Computed values

formula; space group; case; theory; remark; result
B4 ZnO; -; nitrogen replacing oxygen complexed with nitrogen replacing oxygen, charge +1, spin 1/2, about C1 symmetry, nucleus: Zn with 3 O at 1.95 to 2.00 Å and 1 Zn at 2.57 Å, 5.25 Å from the atom with the most spin; r2SCAN on HSE06 geometries; this charge is never the stable one; "⁶⁷Zn quadrupolar coupling constant CQ 13.2 MHz; integrated spin magnetization in the atom's Voronoi volume 0.022 electrons"
amorphous SiO2 surface with an OH density of 4.1 nm⁻²; -; "(2,4-dimethylpentadienyl)(ethylcyclopentadienyl)ruthenium adsorbed on a full inhibitor layer of butylphosphonic acid (bound by BuPO3H2 + OH* → PC4H10O3* + H2O; 3.4 per nm²), less one molecule per cell,, surface cell area 1.45 nm²"; transition-state theory on r2SCAN+rVV10; "not checked against measurements; one patch of a glass that a learned potential made; the slab has a lower form; with estimated vibrations"; "Arrhenius Ea for molecular desorption at 250 °C 0.80 eV; log10 of the pre-exponential factor for molecular desorption in s⁻¹ at 250 °C 18.9; log10 k_des (k_des in s⁻¹) for desorption of the intact molecule at 150 °C 9.4; log10 k_des (k_des in s⁻¹) for desorption of the intact molecule at 250 °C 11.2; log10 k_des (k_des in s⁻¹) for desorption of the intact molecule at 350 °C 12.4"
cubic In2O3; -; iron replacing indium, In site with O coordination number 6 and average bond distance 2.19 Å, supercell moment 4 μB for charge +1, 5 μB for charge 0; DD-r2SCAN; such values missed their lab check; emission FWHM at 0 K for electron capture in charge state +1 0.55 eV
SiH(SiH3)2-H + HOCl reaction (aqueous Si-H oxidation, cluster model of Si); -; one-step oxidation pathway at c_etchant = 1 M, model with 3 additional explicit H₂O; PBE0-D3(BJ)/SMD//B3LYP-D4; "this method missed its lab check; the change with temperature is unreliable; B3LYP-D4 and ωB97M-V disagree, so the saddle may be misplaced"; per-bond log10 TST rate (rate in s⁻¹) for 1 M etchant at T = 80 °C -5.3
low-density amorphous InGaZnO4 (4.75 g/cm³); -; "O vacancy (charge +1; the missing O was bonded to 2 In, 1 Ga and 1 Zn; nearest metals Ga at 1.9 Å, Zn at 2.4 Å, In at 2.7 Å, In at 2.8 Å and Zn at 3.4 Å)"; LAK on r2SCAN geometries; "not checked against measurements; a learned potential made the glass; this form is never the stable one in HSE06"; "rms EPR linewidth ΔB_rms (whole pattern, In, Ga and H hyperfine structure) 270.6 mT; standard deviation of the full EPR spectrum due to In, Ga and H hyperfine splittings excluding the largest-contributing nucleus 6.8 mT; spin-density participation ratio normalised to a cell of about 170 atoms 0.043"
w-AlN; -; hydrogen interstitial complexed with an aluminum monovacancy, charge 0, spin 1, about Cs symmetry, nucleus: Al with 4 N at 1.87 to 1.89 Å, 1.87 Å from the atom with the most spin, mean of 2 alike, the lower in isotropic coupling's size of 2 such; PBEsol on HSE06 geometries; -; "²⁷Al CQ 2.48 MHz; integrated spin magnetization in the atom's Voronoi volume 0.000 electrons"
reaction Al(C2H5)(Cp)* → Al(Cp)* + C2H5* on Al/Co-terminated CoAl(110); -; -; RPBE//rev-vdW-DF2; -; forward activation barrier from the adsorbed reactant 1.42 eV
gas-phase oxidative addition of H2 to Co(CO)3 to form CoH2(CO)3; -; -; transition-state theory with Eckart tunneling on PBE0-D3(BJ)//ωB97X-D3(BJ); "the same calculation in ωB97M-V missed its lab check on rates; a lower saddle may exist; may be far slower at low pressure"; "log10 of the bimolecular rate constant in cm³/(molecule·s) at 100 °C (high-pressure limit) -16.8; log10 of the bimolecular rate constant in cm³/(molecule·s) at 200 °C (high-pressure limit) -15.7; log10 of the bimolecular rate constant in cm³/(molecule·s) at 300 °C (high-pressure limit) -14.9; log10 of the bimolecular rate constant in cm³/(molecule·s) at 400 °C (high-pressure limit) -14.4"
adsorbate-free Cu (111) facet; -; C atom (bonded to 3 H and C) of intact adsorbed EtSH, at a coverage of 1.14/nm²; r2SCAN on r2SCAN+rVV10 geometries; the hole is probably overscreened in this small cell; "Bader atomic charge q(C) in the core-hole final state, hole charge counted -1.13 e; extra electrons in the adsorbate's Bader volumes with the core hole relative to the ground state (overestimate of charge transfer) 0.40"
isolated Co⁰–Cd⁰ atom pair; -; zero of energy at infinitely separated atoms, lowest electronic state obtained; scalar-relativistic ωB97M-V; not checked against measurements; "pair potential V(r) at r = 1.3 Å 40.99 eV; pair potential V(r) at r = 1.4 Å 27.26 eV; pair potential V(r) at r = 1.5 Å 17.96 eV; pair potential V(r) at r = 1.6 Å 11.73 eV; pair potential V(r) at r = 1.8 Å 4.943 eV; pair potential V(r) at r = 2 Å 1.919 eV"
decomposition of surface-bound CH3CC to surface-bound CH2CC and hydrogen adatom on Ni(111); -; -; rev-vdW-DF2; this method missed its lab check; forward activation barrier from the adsorbed reactant 0.78 eV
reaction [RuCl2(CO)3]2(g) + 5 SiH4(g) → Ru2Si3(s) + 2 SiCl2(g) + 6 CO(g) + 10 H2(g); -; -; ωB97M(2) with measured sublimation enthalpies and rev-vdW-DF2's formation energy of the solid; the same calculation in ωB97M-V missed its lab check; enthalpy change of the reaction at 298 K 1.40 eV
gaseous Me2SO2; -; name: dimethyl sulfone; ωB97M-V//ωB97X-D3(BJ); -; "vertical ionisation energy (VIE) 10.86 eV; first adiabatic ionization energy 10.49 eV"
wurtzite GaN; P63mc; fluorine interstitial complexed with phosphorus replacing nitrogen, lowest formation energy configuration for each q; DD-r2SCAN; not checked against measurements; "minimum principal component of the elastic dipole tensor, charge state +3, Fermi level at the valence band maximum (positive for expansion) 19.7 eV; second-largest principal value of the elastic dipole tensor Pij at q = +3 with the Fermi level at the valence band edge (positive sign for expansion) 34.0 eV; maximum principal elastic dipole, charge +3, EF − E_VBM = 0 (positive for expansion) 47.0 eV"
HfSiSe; P4/nmm; r2SCAN structure; r2SCAN + Boltzmann transport with a constant relaxation time; "this method missed its lab check on Hall coefficients for a constant mean free path; so anisotropic that a polycrystal's value can lie far from the mean"; "ordinary low-field Hall coefficient RH for B ∥ a at 295 K (negative for electrons) -14.2 ×10⁻¹⁰ m³/C; normal Hall coefficient at 295 K in a weak magnetic field parallel to c (negative for n-type conduction) 3.17 ×10⁻¹⁰ m³/C; direction-averaged ordinary low-field Hall coefficient RH at 295 K (negative for electrons) -8.42 ×10⁻¹⁰ m³/C"
splitting of the Si(OH)-Si bond by OH⁻ beneath the dimer of a water-solvated nine-atom Si(100) cage with dangling bonds saturated by hydrogen; -; with 3 extra explicit water molecules and 1 M etchant, via an associative route; ωB97M-V/SMD//B3LYP-D4; this method missed its lab check; Gibbs free energy of the product complex relative to the separated reactants at 25 °C -100.8 kJ mol⁻¹
HfO2 in the amorphous state; -; reaction Hf-O + CH3OH → Hf-OCH3 + H-O of one molecule with one Hf-O bond, site: one bond selected for low TS energy, length: 2.4 Å, attacked Hf neighbours: 6 O, leaving O neighbours: 4 Hf, angles to the bond at O: 88°, 122°, 132°; r2SCAN+rVV10; "barely checked against measurements; a learned potential made the glass; other bonds change too; probably about 0.2 eV too low, to judge by coupled cluster on molecules; the search is unsure in glasses with a metal; the attacked bond doesn't fully break"; "transition state energy ETS (referenced to the free gas and pristine glass) 0.69 eV; activation energy relative to the molecule's lowest-energy state next to the bond 0.90 eV"
gas-phase RuBr2(CO)⁺ production via e⁻ + RuBr2(CO)2 → RuBr2(CO)⁺ + CO + 2e⁻; -; -; r2SCAN-D4//ωB97X-D3(BJ); "not checked against measurements; a ground state's spin is unsure"; Eth (thermochemical, 0 K) 10.76 eV
surface-bound SiF2I2 on PtSi (011) in the b < a < c axis setting, Si-terminated; -; -; optB88-vdW//rev-vdW-DF2; the same calculation in rev-vdW-DF2 missed its lab check; "adsorption energy E_ads (negative = bound) -0.61 eV; formation energy relative to HF(g), SiH4(g), HI(g) and H2(g) -4.50 eV"
the gas-phase reaction Ca(Me-amd)2 + H2O → Ca(OH)(Me-amd) + HMe-amd; -; Me-amd: N,N'-dimethylacetamidinato; r2SCAN-D4//PBE0-D3(BJ); "not checked against measurements; the saddle lies below the separated products; the reactants first form a complex; the barrier from the reactants' complex may be much higher"; one-step enthalpic barrier at 298 K, measured from the isolated reactants -75.7 kJ mol⁻¹
charge-compensated Ba-doped tetragonal Hf0.5Zr0.5O2 (P42/nmc) with Ba on 3.12% of cation sites and vacancies on 1.56% of O sites; -; zero pressure, one Zr16Hf15BaO63 SQS; GGA-PBEsol; "the same calculation in r2SCAN+rVV10 missed its lab check; the tetragonal cell is distorted, and is tetragonal only on average"; energy relative to the polar orthorhombic Pca2_1 phase 31.3 meV per formula unit
the gas-phase dissociation nOctSH → CH3CH2CH2CH2CH2CH2CH2CH2 + SH; -; parent molecule: 1-octanethiol; PBE0-D3(BJ)//ωB97X-D3(BJ); not checked against measurements; BDE at 0 K 3.10 eV
free-standing fluorite (Fm-3m) CeO2(100) slab with 6 cation layers; -; 29 Å² surface cell, 4 H2O added to each of the top and bottom faces; r2SCAN+rVV10; "not checked against measurements; some molecules are loosely bound and turn easily; sensitive to the arrangement of H; the k-mesh can miss a band edge"; mean electron affinity χ of the two faces, referenced to the bulk conduction band minimum 5.12 eV
non-crystalline Ga-Zn oxide of metal composition Ga:Zn = 5:1; -; "Zn atom (neighbours O at 2.01, 2.04, 2.05, 2.06 and 2.12 Å; nearest metal Ga at 2.93 Å; 5.01 Å from the defect) at an O vacancy (charge +1; the missing O was bonded to 2 Ga and 1 Zn; nearest metals Ga at 1.8 Å, Zn at 2.0 Å, Ga at 2.7 Å, Ga at 3.2 Å and Ga at 3.7 Å)"; LAK on r2SCAN geometries; "a learned potential made the glass; this form is never the stable one in HSE06"; "s-like net spin within the atom's PAW radius 0.002 electrons; p-projected spin density integrated over the atomic PAW sphere 0.002 electrons; d spin density integrated over the atom's PAW sphere 0.001 electrons"
Ga2O3 in the amorphous state; -; "Ga atom (bonded to 4 O; to 5 O without the defect; 3.86 Å from the defect) at an O vacancy (charge 0; the missing O was bonded to 3 Ga; nearest metals Ga at 1.2 Å, Ga at 1.9 Å, Ga at 2.5 Å, Ga at 3.3 Å and Ga at 3.4 Å)"; r²SCAN; "not checked against measurements; a learned potential made the glass; includes a lasting rearrangement of the glass; with the core hole its sign may differ"; "initial-state Ga 1s core-level binding energy shift relative to the Ga average in the defect-free film -0.23 eV; initial-state chemical shift of the Ga 1s XPS binding energy from the same atom's defect-free value -0.12 eV"
an isolated pair of neutral B and N atoms; -; lowest electronic state found, relative to the separate atoms; scalar-relativistic MP2; not checked against measurements; "pair potential V(r) at r = 0.3 Å 376.8 eV; pair potential V(r) at r = 0.35 Å 262.9 eV; pair potential V(r) at r = 0.4 Å 191.2 eV; pair potential V(r) at r = 0.45 Å 143.9 eV; pair potential V(r) at r = 0.5 Å 111.0 eV; pair potential V(r) at r = 0.6 Å 66.66 eV"
zinc-blende GaSb; F-43m; interstitial Al; HSE; "a lower state may be missing; this method missed its lab check"; "maximum stable charge state 1 e; q_min (lowest stable charge state) 0.00 e"
one scandium atom on free-standing graphene with a six-atom hole (one ring) whose 6 rim atoms each carry one hydrogen atom; -; -; RPBE on r2SCAN+rVV10 geometries; not checked against measurements; barrier to cross the sheet from its landing position 1.01 eV
gas-phase elimination of an atomic hydrogen anion from Si2H5Cl⁻ to leave SiH2ClSiH2; -; parent molecule: chlorodisilane; ωB97M-V//ωB97X-D3(BJ); not checked against measurements; dissociation energy at 0 K 3.15 eV
Sn replacing Mo at the (112)[1-10] STGB in C11b MoSi2; -; one segregated atom for every 0.82 nm² of boundary; GGA-PBEsol; not checked against measurements; Rice-Wang embrittlement energy per solute atom, signed negative for embrittlers and positive for cohesion enhancers, solute at its lowest-energy site on either fracture surface -3.45 eV
single Cu adatom on Mo(110) with 0.25 ML Zn substituted into the top layer; -; -; r2SCAN+rVV10; "this method missed its lab check on metal adatoms; the added element's arrangement is assumed"; ΔE_ads from the free atom (negative = exothermic) -3.660 eV
bare α-Al2O3(0001); -; "Se atom (in HSe; bonded to H, and to Al of the surface) of reacted H2Se (split into HSe (on Al) and H (on O)), coverage 0.73 per nm²"; r2SCAN+rVV10; other products may be lower; "bond distance R(Se–H) 1.47 Å; r(Se_ads–Al_surf) 2.35 Å; vertical distance above the highest heavy atom of the adsorbate-free surface 2.9 Å"